First-principles data

the nickel germanide Ni7Ge in Pmm2, orthorhombic was studied in AM05, where its density of electronic states g(E) within roughly 0.2 eV on either side of the Fermi level equals 1.606 states/eV per atom, its spin polarisation in the vicinity of the Fermi level equals -55.21 % and its maximum atom-resolved spin moment equals 0.506 Bohr magnetons.
the Mg-Cu-Bi compound Mg3Cu3Bi4 in P-43m, cubic was studied in r²SCAN (remark: doubtful), where its density of electronic states g(E) within roughly 0.2 eV on either side of the Fermi level equals 0.374 states/eV per atom.
the scandium palladium boride ScPd3B in Pm-3m, cubic was studied in HSE06, where its density of electronic states g(E) within roughly 0.2 eV on either side of the Fermi level equals 0.522 states/eV per atom, its C11 equals 247.8 GPa, its C12 equals 123.4 GPa and its C44 equals -3.86 GPa.
Within r2SCAN+SOC, the Pd-Ag compound Pd3Ag2 in P4/mmm, tetragonal is found to have a density of electronic states g(E) within roughly 0.2 eV on either side of the Fermi level of 0.728 states/eV per atom.
MnPt6In in P4/mmm (+5.4% shear strain between [110] and [001]) was studied in SCAN, where its density of electronic states g(E) within roughly 0.2 eV on either side of the Fermi level equals 0.686 states/eV per atom, its spin polarisation in the vicinity of the Fermi level equals 17.19 %, its maximum atom-resolved spin moment equals 3.989 Bohr magnetons, its elastic strain energy equals 11.89 meV per atom and its τ equals 4.824 GPa.
the Hf-Ta-Fe compound Hf3TaFe4 in P4/mmm, tetragonal was studied in HSE06, where its density of electronic states g(E) within roughly 0.2 eV on either side of the Fermi level equals 0.289 states/eV per atom, its spin polarisation in the vicinity of the Fermi level equals 41.69 % and its maximum atom-resolved spin moment equals 1.667 Bohr magnetons.
In4GeS3 in I4/mmm (at 2 GPa) was studied in MGGAC, where its density of electronic states g(E) within roughly 0.2 eV on either side of the Fermi level equals 0.255 states/eV per atom.
the Co-Ag-Sn compound CoAgSn6 in R-3, rhombohedral was studied in optPBE-vdW, where its density of electronic states g(E) within roughly 0.2 eV on either side of the Fermi level equals 0.518 states/eV per atom.
MnPt4Fe5 in P4/m was studied in LDA, where its density of electronic states g(E) within roughly 0.2 eV on either side of the Fermi level equals 1.035 states/eV per atom, its spin polarisation in the vicinity of the Fermi level equals -18.77 % and its maximum atom-resolved spin moment equals 2.983 Bohr magnetons.
Within MS-PBEl, the Hf-W-Co compound Hf5WCo4 in P4/mmm, tetragonal is found to have a density of electronic states g(E) within roughly 0.2 eV on either side of the Fermi level of 0.587 states/eV per atom, a spin polarisation in the vicinity of the Fermi level of 31.78 % and a maximum atom-resolved spin moment of 1.361 Bohr magnetons.
MnS2 in P-3m1 (+3.6% biaxial strain in the (0001) plane) was studied in rev-vdW-DF2, where its density of electronic states g(E) within roughly 0.2 eV on either side of the Fermi level equals 0.485 states/eV per atom, its Fermi-surface average of vF equals 2.103 10⁵ m/s, its spin polarisation in the vicinity of the Fermi level equals -67.93 %, its maximum atom-resolved spin moment equals 2.872 Bohr magnetons, its spin-orbit-induced magnetic anisotropy energy (positive for an easy axis) equals -0.007 meV per atom and its MAE per unit volume (positive for easy-axis anisotropy) equals -0.068 MJ/m³. When unstrained MnS2 (Pa-3) is measured, the ordered moment is 5 μB (for Mn, 4.2 K).
β-tungsten monoboride in Cmcm, orthorhombic (+1.6% uniaxial strain along [010], other dimensions held) was studied in LAK, where its density of electronic states g(E) within roughly 0.2 eV on either side of the Fermi level equals 0.375 states/eV per atom and its Fermi-surface average of vF equals 6.914 10⁵ m/s.
Within SCAN, A15 V3Au is found to have a density of electronic states g(E) within roughly 0.2 eV on either side of the Fermi level of 1.580 states/eV per atom.
the lead iridium bismuth oxide Pb2IrBiO6 in R-3, rhombohedral was studied in LDA, where its density of electronic states g(E) within roughly 0.2 eV on either side of the Fermi level equals 0.506 states/eV per atom.
lutetium dicarbide (LuC2) in C2/m, monoclinic was studied in r²SCAN, where its density of electronic states g(E) within roughly 0.2 eV on either side of the Fermi level equals 0.086 states/eV per atom, its GH equals 68.90 GPa, its VRH Young's modulus equals 175.8 GPa, its Poisson's ratio (Voigt–Reuss–Hill average) equals 0.276, its aggregate compressional wave velocity VP equals 4.969 km s⁻¹ and its shear sound speed (polycrystalline) equals 2.766 km s⁻¹.
the chromium molybdenum arsenide CrMoAs2 in Pmc21, orthorhombic (at 4 GPa) was studied in r²SCAN, where its density of electronic states g(E) within roughly 0.2 eV on either side of the Fermi level equals 0.690 states/eV per atom.